Simulation summary

| compound | case | functional | remark | result |
|---|---|---|---|---|
| gas-phase reaction SnCl2(NHMe2) → SnCl2 + HNMe2 | - | PBE0-D3(BJ) | not checked against measurements | DH_298 (bond dissociation enthalpy) 111.8 kJ mol⁻¹; entropy of reaction at 298 K and 1 bar 164 J/(mol K) |
| the gas-phase reaction SnCl3(NHiPr) → SnCl3 + NHiPr | - | r2SCAN-D4//PBE0-D3(BJ) | not checked against measurements | DH_298 (bond dissociation enthalpy) 251.0 kJ mol⁻¹ |
| gas-phase reaction SnMe2F2 → SnMe2F + F | - | CCSD(T)//PBE0-D3(BJ) | - | DH_298 (bond dissociation enthalpy) 508.2 kJ mol⁻¹ |
| gas-phase reaction SiH3(OSiH3) → SiH2(OSiH3) + H | - | r2SCAN-D4//PBE0-D3(BJ) | - | DH_298 (bond dissociation enthalpy) 369.6 kJ mol⁻¹ |
| the gas-phase reaction TaF5 → TaF4 + F | - | r2SCAN-D4//PBE0-D3(BJ) | - | DH_298 (bond dissociation enthalpy) 585.2 kJ mol⁻¹ |
| gas-phase reaction IrCp(CO)(PEt3) → IrCp(CO) + PEt3 | - | r2SCAN-D4//PBE0-D3(BJ) | not checked against measurements; a ground state's spin is unsure | DH_298 (bond dissociation enthalpy) 306.3 kJ mol⁻¹ |
| gas-phase reaction NbMe5 → NbMe4 + Me | - | ωB97M-V//PBE0-D3(BJ) | not checked against measurements | DH_298 (bond dissociation enthalpy) 187.3 kJ mol⁻¹; Gibbs energy change on reaction at 298 K and 1 bar 137 kJ mol⁻¹; Gibbs energy change on reaction at 500 K and 1 bar 102 kJ mol⁻¹; Gibbs energy change on reaction at 700 K and 1 bar 67 kJ mol⁻¹ |
| gas-phase reaction GeCl2(CO) → GeCl2 + CO | - | CCSD(T)//PBE0-D3(BJ) | not checked against measurements; a ligand is only loosely held | DH_298 (bond dissociation enthalpy) 6.7 kJ mol⁻¹ |
| gas-phase reaction Si(CF3)(NMe2)3 → Si(NMe2)3 + CF3 | - | ωB97M(2)//PBE0-D3(BJ) | - | DH_298 (bond dissociation enthalpy) 396.0 kJ mol⁻¹ |
| the gas-phase reaction Sr(acac)2 → Sr(acac) + acac | acac: acetylacetonato | r2SCAN-D4//PBE0-D3(BJ) | not checked against measurements | DH_298 (bond dissociation enthalpy) 479.6 kJ mol⁻¹ |
| the gas-phase reaction Sb(OH)2 → Sb(OH) + OH | - | PBE0-D3(BJ) | not checked against measurements | DH_298 (bond dissociation enthalpy) 325.3 kJ mol⁻¹; entropy of reaction at 298 K and 1 bar 127 J/(mol K) |
| the gas-phase reaction Zr(NMe2)4(AsH3) → Zr(NMe2)4 + AsH3 | - | ωB97M-V//PBE0-D3(BJ) | not checked against measurements; a ligand is only loosely held | DH_298 (bond dissociation enthalpy) 14.7 kJ mol⁻¹; Gibbs energy change on reaction at 298 K and 1 bar -23 kJ mol⁻¹; Gibbs energy change on reaction at 500 K and 1 bar -50 kJ mol⁻¹; Gibbs energy change on reaction at 700 K and 1 bar -77 kJ mol⁻¹ |
| gas-phase reaction SiF4(CO) → SiF4 + CO | - | ωB97M-V//PBE0-D3(BJ) | not checked against measurements; a ligand is only loosely held | DH_298 (bond dissociation enthalpy) 3.5 kJ mol⁻¹; Gibbs energy change on reaction at 298 K and 1 bar -25 kJ mol⁻¹; Gibbs energy change on reaction at 500 K and 1 bar -48 kJ mol⁻¹; Gibbs energy change on reaction at 700 K and 1 bar -71 kJ mol⁻¹ |
| gas-phase reaction SeMe(SiMe3) → SeMe + SiMe3 | - | ωB97M-V//PBE0-D3(BJ) | - | DH_298 (bond dissociation enthalpy) 330.8 kJ mol⁻¹; Gibbs energy change on reaction at 298 K and 1 bar 283 kJ mol⁻¹; Gibbs energy change on reaction at 500 K and 1 bar 249 kJ mol⁻¹; Gibbs energy change on reaction at 700 K and 1 bar 216 kJ mol⁻¹ |
| gas-phase reaction Fe(C6H6)(C4H6) → Fe(C4H6) + C6H6 | C4H6: butadiene | r2SCAN-D4//PBE0-D3(BJ) | not checked against measurements | DH_298 (bond dissociation enthalpy) 230.4 kJ mol⁻¹ |
| gas-phase reaction As(nPr)Cl2 → AsCl2 + nPr | - | ωB97M-V//PBE0-D3(BJ) | - | DH_298 (bond dissociation enthalpy) 254.6 kJ mol⁻¹; Gibbs energy change on reaction at 298 K and 1 bar 197 kJ mol⁻¹; Gibbs energy change on reaction at 500 K and 1 bar 156 kJ mol⁻¹; Gibbs energy change on reaction at 700 K and 1 bar 116 kJ mol⁻¹ |
| gas-phase reaction Hf(nPr)(NMe2)3 → Hf(NMe2)3 + nPr | - | ωB97M-V//PBE0-D3(BJ) | not checked against measurements | DH_298 (bond dissociation enthalpy) 321.9 kJ mol⁻¹; Gibbs energy change on reaction at 298 K and 1 bar 264 kJ mol⁻¹; Gibbs energy change on reaction at 500 K and 1 bar 223 kJ mol⁻¹; Gibbs energy change on reaction at 700 K and 1 bar 183 kJ mol⁻¹ |
| gas-phase reaction Ta(O)Et3 → Ta(O)Et2 + Et | - | r2SCAN-D4//PBE0-D3(BJ) | - | DH_298 (bond dissociation enthalpy) 286.4 kJ mol⁻¹ |
| gas-phase reaction ZrCl3(OtBu) → ZrCl2(OtBu) + Cl | - | ωB97M-V//PBE0-D3(BJ) | not checked against measurements | DH_298 (bond dissociation enthalpy) 487.2 kJ mol⁻¹; Gibbs energy change on reaction at 298 K and 1 bar 445 kJ mol⁻¹; Gibbs energy change on reaction at 500 K and 1 bar 415 kJ mol⁻¹; Gibbs energy change on reaction at 700 K and 1 bar 386 kJ mol⁻¹ |
| the gas-phase reaction NbOCl3 → NbOCl2 + Cl | - | ωB97M-V//PBE0-D3(BJ) | not checked against measurements | DH_298 (bond dissociation enthalpy) 429.8 kJ mol⁻¹; Gibbs energy change on reaction at 298 K and 1 bar 384 kJ mol⁻¹; Gibbs energy change on reaction at 500 K and 1 bar 353 kJ mol⁻¹; Gibbs energy change on reaction at 700 K and 1 bar 323 kJ mol⁻¹ |
| gas-phase reaction Mo(C2Me2)(CO)5 → Mo(CO)5 + butyne | C2Me2: 2-butyne, butyne: 2-butyne | CCSD(T)//PBE0-D3(BJ) | - | DH_298 (bond dissociation enthalpy) 114.3 kJ mol⁻¹ |
| the gas-phase reaction AlCl2(StBu) → AlCl2 + StBu | - | ωB97M-V//PBE0-D3(BJ) | not checked against measurements | DH_298 (bond dissociation enthalpy) 377.9 kJ mol⁻¹; Gibbs energy change on reaction at 298 K and 1 bar 324 kJ mol⁻¹; Gibbs energy change on reaction at 500 K and 1 bar 285 kJ mol⁻¹; Gibbs energy change on reaction at 700 K and 1 bar 246 kJ mol⁻¹ |
| the gas-phase reaction Pb(NMe2)3 → Pb(NMe2)2 + NMe2 | - | ωB97M-V//PBE0-D3(BJ) | not checked against measurements | DH_298 (bond dissociation enthalpy) 51.2 kJ mol⁻¹; Gibbs energy change on reaction at 298 K and 1 bar -3 kJ mol⁻¹; Gibbs energy change on reaction at 500 K and 1 bar -39 kJ mol⁻¹; Gibbs energy change on reaction at 700 K and 1 bar -74 kJ mol⁻¹ |
| gas-phase reaction LaCp3(OH2) → LaCp3 + H2O | - | r2SCAN-D4//PBE0-D3(BJ) | not checked against measurements | DH_298 (bond dissociation enthalpy) 56.1 kJ mol⁻¹ |